HISS run on Zn-on-Si substitutional defect near the amorphous SiO2/amorphous InGaZnO4 heterointerface, d = 1.1 Å from interface 1 into a-SiO2, local coordination 4 × O (remark: one site in one model; shallow levels aren't counted; includes a wider rearrangement of the stack) finished: equilibrium trap charge state with EF at Ev of a-InGaZnO4 = 2 e, equilibrium charge state at EF = EC in a-InGaZnO4 = -2 e
r²SCAN run on N_O + H near the interface of amorphous Al2O3 on amorphous InGaZnO4, 6.5 Å from interface 1 on the amorphous InGaZnO4 side (remark: one site in one model; shallow levels aren't counted; the passivant doesn't stay bonded at the defect; includes a wider rearrangement of the stack; a more oxidized form may be more stable; its depth differs with its charge) finished: equilibrium trap charge state with EF at Ev of a-InGaZnO4 = 6 e, equilibrium charge state at EF = EC in a-InGaZnO4 = 0.00 e
r²SCAN run on Zn on Hf's site near the interface of amorphous HfO2 on amorphous InGaZnO4, 0.5 Å into the amorphous HfO2 from interface 2, at a site bonded to 8 O (remark: one site in one model; shallow levels aren't counted; includes a wider rearrangement of the stack) finished: equilibrium trap charge state with EF at Ev of a-InGaZnO4 = 2 e, equilibrium charge state at EF = EC in a-InGaZnO4 = -2 e